DFT results

Crystal & Case & Theory & Remark & Result \\
\hline
GaAs (F-43m) with Te on 6.25% of the As sites (1.4×10²¹ cm⁻³) & periodic array of neutral dopants, at the undoped r2SCAN lattice, no spin-orbit coupling & TASK on r2SCAN geometries & the same calculation in HSE06 missed its lab check & theoretical energy gap change of the dopant-free host with an equal number of excess electrons in a homogeneous neutralizing background -0.020 eV \\
InGaZnO$_{4}$:Lu (R3m, 25% substitution on the Zn site, [Lu] = 3.1×10²¹ cm⁻³) & Ga and Zn ordered into separate layers, periodic impurities in the neutral charge state, lattice vectors from r2SCAN before doping, SOC off & TASK on r2SCAN geometries & the same calculation in HSE06 missed its lab check & theoretical energy gap change of the dopant-free host with an equal number of excess electrons in a homogeneous neutralizing background -0.074 eV; optical band gap widening (undoped host, same electron concentration, jellium background) 1.866 eV; electron optical mass in the jellium-doped pure host at equal carrier density 0.649 m_0; intraband plasma frequency of the pure host at equal electron doping with a homogeneous neutralizing background 2.55 eV \\
β-Ga$_{2}$O$_{3}$ (space group C2/m) doped with 9.5×10²⁰ cm⁻³ Sn substituting for 2.5% of the Ga & neutral dopant in a periodic supercell, site coordinated by 6 O, undoped r2SCAN lattice parameters, without SOC & r2SCAN meta-GGA & the same calculation in HSE06 missed its lab check & theoretical energy gap change of the dopant-free host with an equal number of excess electrons in a homogeneous neutralizing background -0.012 eV; optical band gap widening (undoped host, same electron concentration, jellium background) 1.039 eV; electron optical mass in the jellium-doped pure host at equal carrier density 0.425 m_0; intraband plasma frequency of the pure host at equal electron doping with a homogeneous neutralizing background 1.76 eV \\
F-43m SiGe containing 7.3×10²⁰ cm⁻³ of Sb_Ge defects (3.12% of Ge sites) & ordered alloy supercell, periodic charge-neutral doping, pristine r2SCAN lattice constants, SOC not included & r2SCAN meta-GGA & the same calculation in HSE06 missed its lab check & theoretical energy gap change of the dopant-free host with an equal number of excess electrons in a homogeneous neutralizing background -0.008 eV; electron optical mass in the jellium-doped pure host at equal carrier density 0.369 m_0; intraband plasma frequency of the pure host at equal electron doping with a homogeneous neutralizing background 1.65 eV \\